First-principles data

When ZrTi3N2 [Amm2] is calculated with DFT (PBEsol), the E_f is -1.41 eV/atom. When Ga2ScYN4 [P4/mmm, tetragonal] is calculated with vdW-DF3-opt1, the E_f is -0.95 eV/atom. When PbAgO2 [P4/mmm] is calculated with RPA@r²SCAN (remark: doubtful: it includes the strain energy of another functional's geometry), the E_f is -0.53 eV/atom. We ran r2SCAN meta-GGA on AlRh2Mo [P4/mmm, tetragonal] and found that its E_f is -0.66 eV/atom. When GaAlIn2N3As [Cm, monoclinic] is calculated with TPSS (remark: doubtful: it includes the strain energy of another functional's geometry), the E_f is -0.16 eV/atom. When Ga5PdSc3 [P-62m, hexagonal] is calculated with PET-OMat-S (machine-learned potential), the E_f is -0.71 eV/atom. We ran r2SCAN meta-GGA on Mg4SSeTe2 [P3m1, trigonal] and found that its E_f is -1.27 eV/atom. When InGa3AlP5 [Imm2] is calculated with PET-OMat-S (machine-learned potential), the E_f is -0.41 eV/atom. When Ba2OS [R-3m, rhombohedral] is calculated with MACE-MPA-0 (machine-learned potential), the E_f is -2.25 eV/atom. When ordered SnSb1.5As1.5 [Fmm2, orthorhombic] is calculated with HSE06 hybrid DFT, the E_f is 0.02 eV/atom. When GaInSc2N4 [C2/m, monoclinic] is calculated with r2SCAN meta-GGA, the E_f is -1.09 eV/atom. We ran DFT (PBEsol) on Ga3Ni3Ir3MgLi2 [Imm2, orthorhombic] and found that its E_f is -0.36 eV/atom.